Calculations on the initial uptake of tris(acetylacetonato)ruthenium with no inhibitor on clean Ru(0001) surface versus an a-HfO2 surface with 6.7 OH groups per nm² (partial pressure of the precursor: 10 Pa) with transition-state theory on optB88-vdW//r²SCAN+rVV10 (no better than guessing on published processes) (remark: r2SCAN+rVV10 missed its lab check on sticking probabilities; first steps on ideal surfaces, not a film's selectivity; one patch of a glass that a learned potential made; this approach missed its lab check on selectivity; uptake on Ru(0001) may be too high) yield a base-10 logarithm of the uptake rate on Ru(0001) relative to HfO2 at 250 °C of 5.5 and a base-10 logarithm of the uptake rate on Ru(0001) relative to HfO2 at 350 °C of 6.0.